First-principles data

Task: estimate the the study of adsorption in HSE06 (starting from r2SCAN's structures) result for a (001) slab of TiHfAs [I4/mmm].
Answer: E_ads(H) from HSE06 -0.67 eV, E_ads(N) from HSE06 -0.73 eV and hydrogen adsorption energy minus nitrogen adsorption energy with the HSE06 hybrid functional 0.06 eV

Q: What does HSEsol give for Sn4GaPb11Te16 [Cm]?
A: The calculated band gap E_g is 0.00 eV.

Q: What does HSE06 give for WO3 [P4/nmm]?
A: The calculated minimum direct energy gap is 1.74 eV and the calculated E_g (with SOC) is 1.70 eV.
Measurements on WO3 (P21/c) find a smallest direct gap of 3.5 eV (direct optical gap, photoelectrochemical) and a band gap of 2.7 eV.

Q: What does r2SCAN give for PtLaCa [Pnma]?
A: The volume per atom is 28.1 Å³/atom.

Q: What does r2SCAN+rVV10 give for NiNb [R-3m]?
A: The elongation of the Wulff polyhedron is 1, the Wulff shape flatness is 1.02, the largest {hkl} Wulff area fraction is 29 %, the weighted surface energy γ̄ (Wulff shape) is 2.872 J/m2, the formation energy of a 5-nanometer particle is 0.099 eV/atom and the particle sphericity from the Wulff construction is 0.97.

Task: estimate the r2SCAN+rVV10 result for Y2GeO2 [I4/mmm].
Answer: bulk modulus 74 GPa

Task: estimate the r2SCAN+rVV10 result for CdSc6Te2 [P-62m].
Answer: mass per unit volume 5.16 g/cm^3, energy relative to competing phases 47 meV/atom, cohesive energy of the solid 4.18 eV/atom and total density of states (TDOS) at E_F 0.99 per eV per atom

Task: estimate the r2SCAN result for a (10-13) slab of GaCo5Mn6 [P3m1].
Answer: E_surf 2.18 J/m2